First-principles data

Calculations on Eu<sub>3</sub>In<sub>2</sub>P<sub>4</sub> in Pnnm, no. 58 with HSE06+D3 yield a net magnetic moment of 2.33 μB per atom.
With HSE06+D3, we obtain for LiGdF<sub>4</sub> in I4<sub>1</sub>/a, no. 88 (remark: in its own antiferromagnetic order) a net magnetic moment of 0.00 μB per atom.